beryllium cadmium oxide BeCd3O4 [I-42m] / MS-PBEl / calculated E_g 0.56 eV